HSE06 without spin-orbit coupling, at 300 K run on Ba24AuIn16P31 in P1, carriers: holes finished: density of states effective mass of holes mdh from HSE06 neglecting spin-orbit interaction = 2.79 m0